Calculated properties

rev-vdW-DF2 run on Ir substituting for one Al atom at a depth of 4.0 Å in Al-terminated Al₃Ta(110) finished: height of Ir relative to the top atomic plane of the clean surface = -3.82 Å, Ir displacement from the ideal lattice site = 0.15 Å, r(Ir–nearest Ta) = 2.66 Å, r(Ir–nearest Al) = 2.75 Å, Bader net atomic charge Q(Ir) = -2.41 e, maximum relaxation distance of any host atom = 0.09 Å